{"formula": "H_i near the Al2O3/In0.5Ga0.5As(110) interface", "case": "8.0 Å into the In0.5Ga0.5As from interface 2, the lower (110) face of In0.5Ga0.5As against Al2O3, bonded to 1 As at charge +1, bonded to 1 Ga at charge -1", "xc": "HISS", "remark": "one site in one model; a metastable level in HSE06; the same calculation in HSE06 missed its lab check", "0/-1 trap level above the In0.5Ga0.5As valence band edge [eV]": 0.57}
{"formula": "F-decorated V_P near the interface of In0.5Ga0.5As grown pseudomorphically on InP(001)", "case": "distance from interface 1 into the InP: 2.3 Å", "xc": "HISS", "remark": "one site in one model; one charge is only metastable; includes a wider rearrangement of the stack; its depth differs with its charge; the same calculation in HSE06 missed its lab check", "0/-1 trap level above the In0.5Ga0.5As valence band edge [eV]": 1.49, "0/-2 trap level above the In0.5Ga0.5As valence band edge [eV]": 1.42, "-1/-2 trap level above the In0.5Ga0.5As valence band edge [eV]": 1.35}